First-principles data

PET-MAD-S 1.6 (machine-learned potential) run on RbSc2Br7 in Cmmm, No. 65 finished: energy of formation = -2.00 eV/atom
HSE06 hybrid DFT run on YHfAs in P4/nmm, No. 129 finished: energy of formation = -1.05 eV/atom
r2SCAN meta-GGA run on Ag5AuO4 in C2/m, No. 12 finished: energy of formation = -0.05 eV/atom
DFT-LDA run on YWN3 in P2_1/m, No. 11 finished: energy of formation = -1.33 eV/atom
DFT-LDA run on SbBN2 in P-4m2, No. 115 (remark: doubtful: it relaxed to a cell whose proportions differ from the given one's by over 8%) finished: energy of formation = 0.11 eV/atom
r2SCAN meta-GGA run on ordered V3Mo1.5W0.5 in Amm2, No. 38 finished: energy of formation = -0.10 eV/atom
RPA@r2SCAN run on LiSeAsS in Pm (remark: doubtful: it includes the strain energy of another functional's geometry) finished: energy of formation = -0.72 eV/atom
PET-OMAD-S (machine-learned potential) run on Y2ZnSb4 in P-4m2, No. 115 finished: energy of formation = -0.72 eV/atom
DFT (PBEsol) run on TiTaMnPt in F-43m, No. 216 finished: energy of formation = -0.37 eV/atom
MS0 run on WMo2S2Se4 in Cm (remark: doubtful: it includes the strain energy of another functional's geometry) finished: energy of formation = -0.66 eV/atom
MACE-MPA-0 (machine-learned potential) run on TiMoAl2 in Imm2, No. 44 finished: energy of formation = -0.28 eV/atom
rVV10 run on BiSb3Te6 in Pm finished: energy of formation = -0.15 eV/atom